Within DFT (PBEsol), Ir₂BiAsS₂ [P2₁, No. 4] is found to have a volume of 17.7 Å³ per atom.

Cd2Zn3SSe4 [R3m] was studied in Stillinger-Weber (force field), where its volume equals 24.1 Å³ per atom.

HoFe3Au2 [P6/mmm] (on the lattice of HoFe3Cu2) was studied in hybrid DFT (HSE06), where its calculated band gap equals 0.00 eV.

Within DFT (PBEsol), Pt₈Ni [I4/mmm, No. 139] is found to have a volume of 14.6 Å³ per atom.

Rb₂AgBiF₆ [Fm-3m, No. 225] was studied in SCAN+rVV10, where its formation energy equals -2.41 eV per atom.

Within DFT (PBEsol), CoNi3Cu4 [P-4m2] is found to have an elastic constant C44 of 118.8 GPa, a Poisson's ratio (Hill average) of 0.327, a longitudinal speed of sound in a polycrystal of 5.661 km/s, a transverse speed of sound in a polycrystal of 2.871 km/s and an elastic Debye temperature of 433.2 K.

GeSn₃O₈ [P2/m, No. 10] was studied in DFT (PBEsol), where its lowest optical phonon at the zone centre (negative if imaginary) equals 108.4 cm⁻¹.

Within PBEsol+D3(BJ), C₄H₃IN₂ [Pnma, No. 62] (remark: doubtful: it includes the strain energy of another functional's geometry) is found to have a formation energy of 0.02 eV per atom.

Bi₄As₂Se₃ [P-3m1, No. 164] was studied in MACE-MPA-0+D3(BJ) (machine-learned potential), where its elastic constant C44 equals 23.55 GPa and its Poisson's ratio (Hill average) equals 0.324.

Mn₅SeTe₄ [I-4m2, No. 119] (nonmagnetic calculation) was studied in DFT (r2SCAN) (remark: doubtful: it relaxed to a cell whose proportions differ from the given one's by over 8%), where its density of states within about 0.4 eV of the Fermi level equals 1.460 states/eV per atom and its energy relative to the ferromagnetic start equals 2546 meV per Mn atom.

Within DFT (LDA), Ta₃CrAl₂C₂ [P3m1, No. 156] (under biaxial strain of +1% in the (0001) plane) is found to have a volume of 13.3 Å³ per atom.

Within hybrid DFT (HSE06), R-phase NiTi [P-3, No. 147] (under biaxial strain of -2% in the (0001) plane) is found to have a calculated band gap of 0.00 eV. When unstrained NiTi (austenite, Pm-3m) is measured, the band gap is 0 eV (metallic, no gap).

Cr3NbHf2N6 [P3m1] (at 10 GPa) was studied in HSEsol, where its largest spin moment on one atom equals 2.637 μB.

Within PET-OMAD-S (machine-learned potential), Li₂Ba₂AsBi [Ama2, No. 40] is found to have a bulk modulus of 31 GPa.

Ca2LiZn3Al4 [P-4m2] was studied in DFT (r2SCAN), where its density equals 3.316 g/cm³, its mean distance to the nearest neighbour equals 2.685 Å, its lattice constant a equals 4.147 Å, its lattice constant c equals 11.39 Å and its mean distance from the Zn site to its first shell of neighbours equals 2.595 Å.

HfTiAu2Cu2In2 [I-4] was studied in DFT (r2SCAN), where its formation energy equals -0.15 eV per atom.